Simulation summary

gold (Au) (Fm-3m), (10-10) facet, film 11.1 angstroms in thickness by PET-OMat-S (machine-learned potential) -> surface energy per unit area 0.74 J m-2; vs expt.: Au (Fm-3m): mean surface energy 1.35 J/m² (solid-vapor interface)